Simulation summary

KCl3 (R-3m) by DFT-r2SCAN → mean atomic volume 39.2 Å³/atom
FeO2 (P4_2nm), -0.8% [100] uniaxial strain by MACE-MPA-0+D3(BJ) (machine-learned potential) → highest phonon frequency at q = 0 for the cell used in the calculation 476.2 1/cm, strain-induced change in total energy -0.014 meV atom⁻¹, axial stress under uniaxial loading (tensile positive) 0.037 GPa
Ca6TiO8 (Fm-3m) by DFT-HSE06 → theoretical smallest valence-to-conduction band gap at the same k-point 5.197 eV
AlInB2PAs3 (Cm) by DFT-r2SCAN → average distance d_avg from In to the 4 nearest atoms 2.522 Å, average distance d_avg from Al to the 4 nearest atoms 2.406 Å
InScCu4 (F-43m) by DFT-HSE06 → theoretical band-gap energy 0.00 eV
LiO (P4_2/mnm) by DFT-r2SCAN → optical reflectance for 589 nm light 5.608 %, real refractive index (589 nm) 1.621, Im(ñ) at 589 nm 0.000, real refractive index (193 nm) 1.878, Im(ñ) at 193 nm 0.008
Al3GaGeO8 (Cm) by DFT-PBEsol → transverse elastic wave velocity in the polycrystal 4.559 km/s, Debye temperature (elastic) 696.1 K
YBiO2I2 (P4mm), biaxial ε_∥ = +2%, (001) plane by MACE-MPA-0+D3(BJ) (machine-learned potential) (remark: without LO-TO splitting) → maximum zone-center phonon frequency (no LO-TO splitting) 454 1/cm
LiRh6Si4 (P-6m2) by DFT-r2SCAN → density of electronic states g(E) within roughly 0.4 eV on either side of the Fermi level 0.407 states/eV per atom
SrOs2O6 (P-31m), +1.5% biaxial strain in (0001), no Poisson relaxation by SevenNet-l3i5 (machine-learned potential) (remark: without LO-TO splitting) → maximum zone-center phonon frequency (no LO-TO splitting) 649 1/cm
Re2CoAl3 (P4/mmm) by DFT-PBEsol → minimum optical phonon frequency ω_min at the Γ point (imaginary modes negative) 114.6 1/cm
Ga2TeSe (P-6m2), -1.2% [11-20] uniaxial strain by PET-OMAD-S+D3(BJ) (machine-learned potential) (remark: without LO-TO splitting) → maximum zone-center phonon frequency (no LO-TO splitting) 298 1/cm